Simulation summary

When wz-GaN with a cation-site Y concentration of 33.3% (zero pressure, one Ga32Y16N48 SQS) is calculated with r2SCAN+rVV10 (remark: not checked against measurements), the electromechanical coupling kt² is 11.0 %.
We ran r²SCAN on wz-Al0.75Sc0.25N with a cation-site Ga concentration of 8.33% ((0001)-oriented film at -2% biaxial strain, single Al32Sc12Ga4N48 special quasirandom structure) (remark: the same calculation in r2SCAN+rVV10 missed its lab check) and found that its electromechanical coupling kt² is 6.8 %.
When wz-Al0.75Sc0.25N with a cation-site Y concentration of 16.7% ((0001)-oriented film at +1% biaxial strain, single Al28Sc12Y8N48 special quasirandom structure) is calculated with r2SCAN+rVV10 (remark: this method missed its lab check), the electromechanical coupling kt² is 24.5 %.
When wurtzite AlN co-doped with Ca (4.17% of cation sites) and Si (4.17% of cation sites) (zero pressure, one Al44Ca2Si2N48 SQS) is calculated with r²SCAN (remark: the same calculation in r2SCAN+rVV10 missed its lab check), the electromechanical coupling kt² is 6.4 %.
We ran LDA on wurtzite AlN co-doped with Zn (8.33% of cation sites) and Ti (8.33% of cation sites) (zero pressure, one Al40Zn4Ti4N48 SQS) (remark: the same calculation in r2SCAN+rVV10 missed its lab check) and found that its electromechanical coupling kt² is 9.8 %.
When wurtzite GaN co-doped with Sr (4.17% of cation sites) and Ti (4.17% of cation sites) (zero pressure, one Ga44Sr2Ti2N48 SQS) is calculated with HSE (remark: not checked against measurements), the electromechanical coupling kt² is 1.9 %.
We ran LDA on titanium-doped wurtzite GaN (12.5% of the cation sites) with 4.17% compensating cation vacancies (zero pressure, one Ga40Ti6N48 SQS) (remark: not checked against measurements) and found that its electromechanical coupling kt² is 3.0 %.
We ran r²SCAN on wurtzite GaN with Sc on 50% of the cation sites (stress-free, one quasi-random Ga24Sc24N48 cell) (remark: not checked against measurements) and found that its electromechanical coupling kt² is 23.1 %.
We ran r²SCAN on scandium-doped wurtzite GaN (41.7% of cation sites) with dopants filling consecutive basal planes in turn (no external stress, supercell composition Ga28Sc20N48) (remark: not checked against measurements) and found that its electromechanical coupling kt² is 3.6 %.
When wurtzite AlN alloyed with Be at 4.17% of the metal sites and O at 4.17% of the non-metal sites (zero pressure, one Al46Be2N46O2 SQS) is calculated with HSE (remark: the same calculation in r2SCAN+rVV10 missed its lab check), the electromechanical coupling kt² is 7.4 %.
We ran LDA on lanthanum-doped wurtzite AlN (16.7% of cation sites) with dopants filling consecutive basal planes in turn (no external stress, supercell composition Al40La8N48) (remark: the same calculation in r2SCAN+rVV10 missed its lab check) and found that its electromechanical coupling kt² is 7.5 %.
When wurtzite AlN co-doped with Li (12.5% of cation sites) and P (12.5% of cation sites) (zero pressure, one Al36Li6P6N48 SQS) is calculated with r²SCAN (remark: the same calculation in r2SCAN+rVV10 missed its lab check), the electromechanical coupling kt² is 7.3 %.
We ran GGA-PBEsol on wz-GaN with a cation-site Gd concentration of 33.3% ((0001)-oriented film at -3% biaxial strain, single Ga32Gd16N48 special quasirandom structure) (remark: not checked against measurements) and found that its electromechanical coupling kt² is 1.5 %.
We ran LDA on wz-AlN with a cation-site Gd concentration of 8.33% (zero pressure, one Al44Gd4N48 SQS) (remark: the same calculation in r2SCAN+rVV10 missed its lab check) and found that its electromechanical coupling kt² is 9.3 %.
We ran r²SCAN on wurtzite GaN co-doped with Li (8.33% of cation sites) and Si (16.7% of cation sites) (zero pressure, one Ga36Si8Li4N48 SQS) (remark: not checked against measurements) and found that its electromechanical coupling kt² is 1.5 %.
We ran r²SCAN on wurtzite AlN alloyed with Zn at 4.17% of the metal sites and O at 4.17% of the non-metal sites (zero pressure, one Al46Zn2N46O2 SQS) (remark: the same calculation in r2SCAN+rVV10 missed its lab check) and found that its electromechanical coupling kt² is 6.3 %.
We ran GGA-PBEsol on wurtzite GaN with Sc on 50% of the cation sites ((0001) film at -3% biaxial strain, one quasi-random Ga24Sc24N48 cell) (remark: not checked against measurements) and found that its electromechanical coupling kt² is 6.2 %.
When wurtzite AlN with In on 4.17% of the cation sites and Y on 4.17% of the cation sites (stress-free, one quasi-random Al44In2Y2N48 cell) is calculated with GGA-PBEsol (remark: the same calculation in r2SCAN+rVV10 missed its lab check), the electromechanical coupling kt² is 8.2 %.
We ran LDA on scandium-doped wurtzite Zn0.67Mg0.33O (4.17% of the cation sites) with 2.08% compensating cation vacancies (zero pressure, one Zn29Mg16Sc2O48 SQS) (remark: not checked against measurements; functionals disagree widely) and found that its electromechanical coupling kt² is 19.2 %.
When wurtzite AlN alloyed with Ca at 4.17% of the metal sites and O at 4.17% of the non-metal sites (zero pressure, one Al46Ca2N46O2 SQS) is calculated with r²SCAN (remark: the same calculation in r2SCAN+rVV10 missed its lab check), the electromechanical coupling kt² is 7.6 %.
We ran LDA on wurtzite AlN co-doped with Ca (8.33% of cation sites) and Ti (8.33% of cation sites) ((0001)-oriented film at 0% biaxial strain, single Al40Ca4Ti4N48 special quasirandom structure) (remark: the same calculation in r2SCAN+rVV10 missed its lab check) and found that its electromechanical coupling kt² is 10.5 %.
We ran r2SCAN+rVV10 on wurtzite GaN co-doped with Ca (8.33% of cation sites) and Si (8.33% of cation sites) ((0001)-oriented film at +2% biaxial strain, single Ga40Ca4Si4N48 special quasirandom structure) (remark: not checked against measurements) and found that its electromechanical coupling kt² is 4.0 %.
We ran HSE on titanium-doped wurtzite Al0.75Sc0.25N (12.5% of the cation sites) with 4.17% compensating cation vacancies (zero pressure, one Al28Sc12Ti6N48 SQS) (remark: the same calculation in r2SCAN+rVV10 missed its lab check; functionals disagree widely) and found that its electromechanical coupling kt² is 36.5 %.
When wurtzite Al0.67Sc0.33N with La on 16.7% of the cation sites ((0001) film at +3% biaxial strain, one quasi-random Al24Sc16La8N48 cell) is calculated with GGA-PBEsol (remark: the same calculation in r2SCAN+rVV10 missed its lab check), the electromechanical coupling kt² is 24.3 %.